Computed values

Task: estimate the HSE06@PBE result for the rhombohedral MgPbSSe(112̄0) surface (R3m, rhombohedral) (slab thickness = 6.1 Å).
Answer: theoretical minimum direct band gap 1.446 eV